First-principles data

Q: What does OFR2 give for Ce2Se2BrCl in P-4m2 (+1% uniaxial deformation along [001]) (remark: doubtful: the average over energy may be far from the value at the Fermi level itself, and can even change the other way)?
A: The density of states within about 0.2 eV of the Fermi level is 1.750 states/eV per atom.

Q: What does MS2 give for TaSr2O4 in I4/mmm (uniaxial [100] strain of +3%, laterally clamped)?
A: The density of states within about 0.2 eV of the Fermi level is 0.376 states/eV per atom.

Q: What does TPSS give for B5N4As in Imm2?
A: The density of states within about 0.2 eV of the Fermi level is 0.025 states/eV per atom.

Task: estimate the PBEsol result for Al3CoRu2 in Cmmm.
Answer: density of states within about 0.2 eV of the Fermi level 0.769 states/eV per atom

Task: estimate the vdW-DF2 result for AlAuO2 in R3m.
Answer: density of states within about 0.2 eV of the Fermi level 0.863 states/eV per atom and mean Fermi velocity 1.139 10⁵ m/s

Task: estimate the PBEsol result for PdTi6Se2 in P-62m (constrained to the Zr6PdSe2 lattice).
Answer: density of states within about 0.2 eV of the Fermi level 0.889 states/eV per atom, shear modulus (Hill average) 31.44 GPa, Young's modulus (Hill average) 76.95 GPa, elastic constant C11 89.79 GPa, elastic constant C12 27.93 GPa and elastic constant C13 22.91 GPa

Task: estimate the r2SCAN result for CuCoTi in P4/nmm.
Answer: density of states within about 0.2 eV of the Fermi level 0.512 states/eV per atom, spin polarisation near the Fermi level -37.00 % and largest spin moment on one atom 1.406 μB

Q: What does WC give for PdTi in P4/nmm?
A: The density of states within about 0.2 eV of the Fermi level is 1.017 states/eV per atom and the mean Fermi velocity is 2.419 10⁵ m/s.

Q: What does HSE06 give for Bi3Ga3Au4 in P3m1 (biaxial ε_∥ = +0.5%, (0001) plane)?
A: The density of states within about 0.2 eV of the Fermi level is 0.340 states/eV per atom, the energy relative to the unstrained cell is 0.431 meV/atom and the mean in-plane stress, positive in tension is 0.468 GPa.

Task: estimate the PBEsol result for NiAl2 in C2/m.
Answer: density of states within about 0.2 eV of the Fermi level 0.420 states/eV per atom

Task: estimate the MS2 result for V3Ta2Al in P4/mmm.
Answer: density of states within about 0.2 eV of the Fermi level 0.998 states/eV per atom

Task: estimate the PBEsol result for AlAg2Ni3 in C2/m.
Answer: density of states within about 0.2 eV of the Fermi level 0.490 states/eV per atom